| Compound | Symmetry | Case | Method | Remark | Result |
|---|---|---|---|---|---|
| ScTaO4 | I-4m2 | - | DFT (PBE) | - | theoretical density 5.943 g/cm^3; mean distance to the closest neighbouring atom 2.006 Å; cell parameter a 3.954 Å; c lattice constant 10.36 Å; mean distance between the scandium site and the 4 closest atoms 2.067 Å |
| trigonal ordered W0.75Mo0.25B2 | P3m1 | - | PET-OMat-S (machine-learned potential) | - | average volume per atom 9.2 A^3/atom |
| monoclinic ordered GeS0.25Se0.75 | Pm | uniaxial [100] strain of +1.2% | rVV10 | - | cell parameter a 4.562 Å; unit-cell edge length b 3.870 Å; c lattice constant 11.10 Å; theoretical density 4.740 g/cm^3; mean distance to the closest neighbouring atom 2.566 Å; d_min(Se–first shell) 2.614 Å |
| orthorhombic VW3 | Cmmm | - | AM05 | - | average volume per atom 15.1 A^3/atom |
| rhombohedral TlGaSeTe | R3m | - | PBE+D4 | - | formation energy from the elements -0.21 eV per atom |
| cubic RuO4 | - | biaxially strained by +2.4% in the (111) plane | rev-vdW-DF2 | - | average volume per atom 15.8 A^3/atom |
| CrTaS4 | - | isolated sheet | RPBE | not the ground state | magnetization M 0.47 μB per atom |
| BiAsSe2Te | - | isolated sheet | DFT (PBE) | - | mean distance to the closest neighbouring atom 2.770 Å; thickness d from the bottommost to the topmost atom 7.109 Å; cell parameter a 4.090 Å; unit-cell edge length b 7.156 Å; mean distance between the arsenic site and the 6 closest atoms 2.875 Å |
| rhombohedral AlGaO3 | R3c | uniaxial [0001] strain of -0.5% | DFT (PBEsol) | doubtful | σ (uniaxial, tension positive) -1.571 GPa |
| trigonal ordered Sn0.25Si0.25Ge0.5 | P3m1 | uniaxial [11-20] strain of +3% | DFT (LDA) | - | average volume per atom 24.7 A^3/atom |
| rhombohedral VWCP | R3m | - | r²SCAN+rVV10 | - | DOS near EF (about ±0.2 eV) 0.495 states/eV per atom; mean magnitude of the group velocity on the Fermi surface 3.621 10⁵ m/s |
| pyrochlore Pb2Nb2O7 | - | biaxially strained by -0.8% in the (001) plane | PET-OMAD-S (machine-learned potential) | - | average volume per atom 13.8 A^3/atom |
| Na3LiS4 | P-3m1 | +2.4% biaxial strain in the (0001) plane, other dimensions held | vdW-DF-cx | doubtful | direction-averaged hole mass mh (harmonic mean) 1.217 m_e |
| InGa3Se4 | P3m1 | - | PET-OMat-S+D3(BJ) (machine-learned potential) | - | shear modulus (VRH average) 17.80 GPa; E_Hill 44.60 GPa; elastic modulus C11 83.52 GPa; elastic modulus C12 24.23 GPa; elastic modulus C13 10.78 GPa; elastic modulus C33 37.44 GPa |
| trigonal HfSSe | P3m1 | ordered P3m1 structure with 50% unlike-atom pairs | MACE-MPA-0+D3(BJ) (machine-learned potential) | - | E_rel (reference: P3m1 ordering, 25% unlike pairs) -3.674 meV atom⁻¹ |
| monoclinic ordered WSe1.5S0.5 | Cm | - | PBE+D3(BJ) | - | d_min(Se–first shell) 2.529 Å; longest Se bond length in the first coordination shell 2.543 Å |
| YSc2In2N5 | R3m | +2.4% biaxial strain in the (0001) plane | PET-OMat-S (machine-learned potential) | - | energy relative to the unstrained structure 16.78 meV atom⁻¹; average of the two in-plane principal stresses (tension taken as positive) 8.497 GPa |
| orthorhombic ordered Sn0.25Ge0.75O2 | Pmmm | - | HSE06@PBE | - | calculated band-gap energy 2.46 eV |
| AuFeF4 | I4/mcm | - | PBE+U | - | average volume per atom 12.5 A^3/atom |
| orthorhombic ordered Sc0.5Al0.5N | Pna2_1 | - | DFT (PBEsol) | - | relative energy E_rel (reference: P-6m2 structure) -79.78 meV atom⁻¹ |
| hexagonal Ti2NBr | P-6m2 | biaxially strained by +1% in the (0001) plane | DFT (PBE) | - | average volume per atom 14.0 A^3/atom |
| tetragonal Co2NiFe | I4/mmm | - | DFT (PBEsol) | - | average volume per atom 10.6 A^3/atom |
| cubic Li2CdGe | Fm-3m | - | DFT (r2SCAN) | - | average volume per atom 16.4 A^3/atom |
| monoclinic YScAlN3 | Cm | uniaxial [010] strain of +2% | MS2 | - | calculated minimum direct band gap 1.239 eV |